Calculated properties

crystal; space group; system; functional; computed E_g (direct) [eV]
B2NP; P3m1, no. 156; +1.5% biaxial strain in the (11-20) plane; LC-ωPBE; 6.759